First-principles data

amorphous InGaZnO4 cooled from the melt at 270 K/ps, O atom (neighbours Ga at 1.87 Å (which has 4 O), Ga at 2.02 Å (5 O), In at 2.27 Å (6 O); 5.47 Å from the defect) at an O vacancy holding one H (charge 0; as H on metal; the missing O was bonded to 2 In, 1 Ga and 1 Zn; nearest metals Ga at 1.8 Å, Zn at 2.0 Å, In at 2.3 Å, In at 3.6 Å and In at 3.7 Å)
functional: HSE06 on r2SCAN geometries
remark: not checked against measurements; a learned potential made the glass; this form is never the stable one in HSE06
¹⁷O isotropic hyperfine coupling constant: -80.0 MHz
principal ¹⁷O HFCC (smallest in magnitude): -70.0 MHz
intermediate-magnitude ¹⁷O A-tensor principal component: -70.0 MHz
¹⁷O hyperfine tensor eigenvalue of greatest magnitude: -100 MHz